Simulation summary

At the PBEsol on r²SCAN+rVV10 geometries level, perovskite SrTiO3 with 1 Ba for Sr in 4 formula units ((001) film clamped to the lattice of SrVO3, space group Cmm2, pseudocubic axes a ≤ b) (remark: not checked against measurements; for one orientation of the dopants) shows an average a-axis dynamical effective charge of barium of 2.74 e, a mean Ba BEC along b of 2.76 e, a mean Z*$_{cc}$(Ba) of 2.83 e, an average a-axis dynamical effective charge of strontium of 2.55 e, a mean Sr BEC along b of 2.54 e and a mean Z*$_{cc}$(Sr) of 2.66 e.

According to HSE06 + Boltzmann transport with a constant mean free path, CaZnSn intermetallic (P6$_3$/mmc) (after r2SCAN structural relaxation) (remark: not checked against measurements; its Fermi surface is small, so slight doping could change this greatly) has a transverse ordinary magnetoresistance Δρ/ρ$_0$ (three-axis mean, B × mean free path = 100 T·nm) of 3.7 %, a transverse ordinary magnetoresistance Δρ/ρ$_0$ (three-axis mean, B × mean free path = 1000 T·nm) of 180 %, a longitudinal orbital MR (three-axis average, field × mean free path = 100 T nm) of 0.72 % and a longitudinal orbital MR (three-axis average, field × mean free path = 1000 T nm) of 10 %.